First-principles data

Compound; Symmetry; Theory; Effective mass of electrons [m0]
MgCrVP2O10H2; No. 2; r²SCAN+U; 4.10
Ag4SiP8; I41/a; r2SCAN; 0.37
BiAg2Na4As; No. 38; r2SCAN; 0.32
TlFe2PdBr8; Cm; r²SCAN+U+rVV10; 2.00
K3AlSb2; Ibam; r²SCAN+rVV10; 0.50
HfVCl6; P-31c; r²SCAN+U+rVV10; 6.20
NpTb3Rb4S8; No. 166; r²SCAN+rVV10; 0.54
WNaKO2F4; No. 129; r2SCAN; 12.00
KNaTeF6; P312; r2SCAN; 1.80
HoNa3Br6; No. 146; r²SCAN+rVV10; 3.60
V2TiSrO8; No. 15; r2SCAN; 1.30
ZnBa2As2; No. 72; r²SCAN+rVV10; 0.55
Cs4CaMn3F12; Im-3m; r²SCAN+U; 0.48
Al2TeS4; No. 87; r2SCAN; 0.99
LaCN2F; No. 63; r2SCAN; 0.99
C20H19NO4S; No. 1; r²SCAN+rVV10; 5.10
zinc cyanamide (ZnCN2); No. 122; r2SCAN; 0.78
Mn3CoO8; No. 186; r²SCAN+U; 6.00
MgK2Cl4; No. 139; r²SCAN+rVV10; 0.43
RbH2PO3S; No. 8; r2SCAN; 0.45
ordered Sr0.5Ca0.5SnS2; No. 10; r²SCAN+rVV10; 0.33
RhZrSb; No. 216; r2SCAN; 1.40
AmBO3; No. 62; r2SCAN; 7.20
ZrNa2Ge2O7; No. 2; r2SCAN; 0.50
C14H10N2OS; Pc; r²SCAN+rVV10; 2.80
Ba4RhNBr2; P2/m; r²SCAN+rVV10; 0.55
C4H7NO4; C2/c; r²SCAN+rVV10; 3.30
β-chromium arsenate; -; r²SCAN+U; 1.70
Tc2Nd5O12; No. 12; r2SCAN; 19.00
GeAsSe; No. 52; r²SCAN+rVV10; 0.50
C14H15NO2S; P-1; r²SCAN+rVV10; 11.00
RbFr5F6; No. 12; r2SCAN; 0.36